CrTiVTe4 [Cm] by DFT (r2SCAN) → sizes of spin moments (with spin-orbit coupling, Cr) 3.42 μB, sizes of spin moments (with spin-orbit coupling, Ti) 0.99 μB, sizes of spin moments (with spin-orbit coupling, V) 2.44 μB, sizes of spin moments (with spin-orbit coupling, Te) 0.13 μB, net spin moment (with spin-orbit coupling) 7.04 μB per formula unit
Cs2Pa2Se5 [Cmce] by r2SCAN+rVV10 → sizes of spin moments (with spin-orbit coupling, Pa) 0.77 μB
CrPdAu₂ [Fm3̄m] by DFT (r2SCAN) → sizes of spin moments (with spin-orbit coupling, Cr) 3.71 μB
Sc8Te [I4/mmm] by DFT (r2SCAN) → sizes of spin moments (with spin-orbit coupling, Sc) 0.30 μB, net spin moment (with spin-orbit coupling) 0.28 μB per formula unit
roubaultite (Cu₂U₃O₈(CO₃)₂(OH)₂·4H₂O) by r2SCAN+rVV10 → sizes of spin moments (with spin-orbit coupling, Cu) 0.72 μB, net spin moment (with spin-orbit coupling) 1.99 μB per formula unit
Tl₂PaBr₄Cl₂ [C2/m] by r2SCAN+rVV10 → sizes of spin moments (with spin-orbit coupling, Pa) 0.84 μB, net spin moment (with spin-orbit coupling) 0.93 μB per formula unit
Tl2HgNpCl8 [P2/m] by r2SCAN+rVV10 → sizes of spin moments (with spin-orbit coupling, Np) 2.73 μB, net spin moment (with spin-orbit coupling) 2.87 μB per formula unit
CoSnAs [Pmn2₁] by DFT (r2SCAN) → sizes of spin moments (with spin-orbit coupling, Co) 0.67 μB
Tl₂MoOF₅ [I4mm] by r2SCAN+U+rVV10 → sizes of spin moments (with spin-orbit coupling, Mo) 0.46 μB, net spin moment (with spin-orbit coupling) 1.00 μB per formula unit
Ni₈Au [I4/mmm] by DFT (r2SCAN) → sizes of spin moments (with spin-orbit coupling, Ni) 0.80 μB, net spin moment (with spin-orbit coupling) 5.87 μB per formula unit
MgFe₆Sn₆ [P6/mmm] by DFT (r2SCAN) → sizes of spin moments (with spin-orbit coupling, Fe) 2.70 μB
Sr5IrSnN2 [P4/mmm] by r2SCAN+rVV10 → sizes of spin moments (with spin-orbit coupling, Ir) 0.65 μB, sizes of spin moments (with spin-orbit coupling, N) 0.27 μB
YAgUS₄ [Imma] by r2SCAN+rVV10 → sizes of spin moments (with spin-orbit coupling, U) 1.78 μB, net spin moment (with spin-orbit coupling) 1.90 μB per formula unit
UFeSi [Pnma] by DFT (r2SCAN) → sizes of spin moments (with spin-orbit coupling, U) 1.86 μB, sizes of spin moments (with spin-orbit coupling, Fe) 2.02 μB, net spin moment (with spin-orbit coupling) 0.42 μB per formula unit
VZnSn₄ [P4/mcc] by DFT (r2SCAN) → sizes of spin moments (with spin-orbit coupling, V) 1.65 μB
Cs₄PbNp₃O₁₂ [Im3̄m] by r2SCAN+U → sizes of spin moments (with spin-orbit coupling, Np) 0.91 μB
FePt2 [C2/m] by DFT (r2SCAN) → sizes of spin moments (with spin-orbit coupling, Fe) 3.31 μB, net spin moment (with spin-orbit coupling) 3.87 μB per formula unit
Ba₃Fe₂NpO₉ [P3̄m1] by r2SCAN+U → sizes of spin moments (with spin-orbit coupling, Fe) 3.87 μB, sizes of spin moments (with spin-orbit coupling, Np) 1.13 μB
PuPdGa [P6₃/mmc] by DFT (r2SCAN) → sizes of spin moments (with spin-orbit coupling, Pu) 4.71 μB
Np₄PuS₁₀ [I4/m] by DFT (r2SCAN) → sizes of spin moments (with spin-orbit coupling, Np) 2.80 μB, sizes of spin moments (with spin-orbit coupling, Pu) 3.96 μB, net spin moment (with spin-orbit coupling) 15.35 μB per formula unit
Ti₃Nb₃Sn₂ [R32] by DFT (r2SCAN) → sizes of spin moments (with spin-orbit coupling, Ti) 0.34 μB, net spin moment (with spin-orbit coupling) 1.69 μB per formula unit
HfFeP [Pnma] by DFT (r2SCAN) → sizes of spin moments (with spin-orbit coupling, Fe) 2.13 μB
IrPd8 [I4/mmm] by DFT (r2SCAN) → sizes of spin moments (with spin-orbit coupling, Ir) 1.12 μB, sizes of spin moments (with spin-orbit coupling, Pd) 0.37 μB, net spin moment (with spin-orbit coupling) 3.93 μB per formula unit
EuCuTeF [P4/nmm] by DFT (r2SCAN) → sizes of spin moments (with spin-orbit coupling, Eu) 6.73 μB, net spin moment (with spin-orbit coupling) 6.98 μB per formula unit
PbVF₆ [P1̄] by r2SCAN+U → sizes of spin moments (with spin-orbit coupling, V) 0.78 μB, net spin moment (with spin-orbit coupling) 1.00 μB per formula unit
CsMgPuS₃ [Cmcm] by r2SCAN+rVV10 → sizes of spin moments (with spin-orbit coupling, Pu) 4.56 μB
CuZnSnO₄ [Imma] by DFT (r2SCAN) → sizes of spin moments (with spin-orbit coupling, Cu) 0.67 μB
Na₂Bi₂PaSe₆ [C2/m] by r2SCAN+rVV10 → sizes of spin moments (with spin-orbit coupling, Pa) 0.89 μB, net spin moment (with spin-orbit coupling) 0.92 μB per formula unit
Fe₂IrSi [Immm] by DFT (r2SCAN) → sizes of spin moments (with spin-orbit coupling, Fe) 2.79 μB, sizes of spin moments (with spin-orbit coupling, Ir) 0.24 μB, net spin moment (with spin-orbit coupling) 5.52 μB per formula unit
KFe₂PdI₈ [P1̄] by r2SCAN+U+rVV10 → sizes of spin moments (with spin-orbit coupling, Fe) 3.55 μB, sizes of spin moments (with spin-orbit coupling, Pd) 0.39 μB
Tl₂CuPdF₆ [I4/mmm] by DFT (r2SCAN) → sizes of spin moments (with spin-orbit coupling, Cu) 0.69 μB, sizes of spin moments (with spin-orbit coupling, Pd) 1.28 μB
BiGaV₂S₆ [P2₁/m] by r2SCAN+rVV10 → sizes of spin moments (with spin-orbit coupling, V) 1.71 μB